Within MACE-MPA-0 (machine-learned potential), the (110) surface of MnFe2CoPt2 [P4mm] (5.6 Å film) is found to have a surface energy per unit area of 2.06 J/m2. Within r2SCAN+D3(BJ), neutral hafnium on the vanadium site in HfVS4 [P-3m1, No. 164] (36-atom host supercell, chemical potentials taken from the elemental phases) (remark: doubtful: it includes the strain energy of another functional's geometry) is found to have an E_f of -2.71 eV. A neutral germanium-site vacancy (site 13 of 14) in SnGe14C [P3m1, No. 156] (48-atom host supercell, chemical potentials taken from the elemental phases) was studied in PBEsol, where its E_f equals 0.94 eV. Within rev-vdW-DF2, CaZn2AlSi [I-4m2, No. 119] (remark: doubtful: it includes the strain energy of another functional's geometry) is found to have a formation energy from the elements of -0.27 eV per atom. Within PBEsol, phosphorus incorporated on the tellurium sublattice in CdZn2S2Te [Imm2, No. 44] (1/5 substitution) (remark: doubtful: it relaxed to a cell whose proportions differ from the given one's by over 8%) is found to have a total spin moment m_s of the cell of 0.192 μB and a largest on-site spin moment of 0.041 μB. the Ba2AuSb (1 1 0) surface [Fm-3m, No. 225] (11.5 Å thin film) was studied in PBEsol, where its CBM depth below vacuum equals 2.62 eV. La3Au2Si4 [C2/m, No. 12] was studied in PET-MAD-S 1.6 (machine-learned potential), where its lowest optical phonon frequency at Γ (imaginary shown as negative) equals 31.09 cm-1. Within HSE06, the TaCrGaC (11-20) surface [P-3m1, No. 164] (7.5 Å thin film) (remark: doubtful: it includes the strain energy of another functional's geometry) is found to have a surface energy per unit area of 1.53 J/m2. Ga4P2SbAs [Pm, No. 6] was studied in PBEsol, where its incompressibility equals 70 GPa. Within r2SCAN+SOC, the NbAu2 (10-10) surface [P6/mmm, No. 191] (4.0 Å thin film) is found to have a theoretical energy gap of 0.00 eV. the MgPbS2 (1 0 0) surface [C2/m, No. 12] (5.6 Å thin film) was studied in HSE06, where its mean nearest-neighbor separation equals 2.561 angstrom, its height difference between the highest and lowest nuclei in the film equals 3.030 angstrom and its shortest interatomic contact equals 2.487 angstrom. Within SevenNet-l3i5 (machine-learned potential), La2YIn3Se5S [P1] is found to have a volume of 31.3 Å3/atom.